Crystal	Symmetry	Case	Method	Mean distance to the nearest neighbour [Å]	Distance between the film's outermost nuclei [Å]	Shortest distance between two atoms [Å]
rock-salt LaSe	Fm-3m	(001) surface, 15.3 Å film	DFT (PBE)	2.998	12.56	2.919
ω-Zr	P6/mmm	(0001) surface, 14.5 Å film	r2SCAN meta-GGA	2.988	12.28	2.909
Fe4Ni	I4/m	(110) surface, 8.8 Å film	DFT (PBEsol)	2.402	7.812	2.384
monoclinic Al<sub>2</sub>GaIn<sub>2</sub>P<sub>5</sub>	Cm, #8	(010) facet, film thickness 6.0 Å	DFT (PBE)	2.400	4.616	2.335
PbSi3C4	P3m1	(11-20) surface, 8.1 Å film	DFT (PBEsol)	1.852	8.427	1.415
hexagonal MnMoN<sub>2</sub>	P6<sub>3</sub>/mmc, #194	(11-20) facet, film thickness 4.2 Å	DFT-LDA	1.927	2.605	1.876
In5PAs2Sb2	R3m	(11-20) surface, 4.5 Å film	DFT (PBE)	2.655	3.229	2.518
NaCl (sodium chloride)	-	(110) facet, film thickness 15.8 Å	DFT (PBEsol)	2.755	13.90	2.693
BN	F-43m	(110) surface, 10.2 Å film	DFT (PBEsol)	1.523	8.919	1.454
Ta2VSi6	C222	(001) surface, 6.5 Å film	DFT (PBE)	2.556	4.423	2.543
half-Heusler LuPtBi	F-43m	(110) surface, 7.1 Å film	DFT (PBE)	2.828	5.222	2.725
trigonal ordered Cd<sub>0.5</sub>Hg<sub>0.5</sub>Te	P3m1, #156	(11-20) facet, film thickness 9.2 Å	DFT (PBEsol)	2.761	7.298	2.741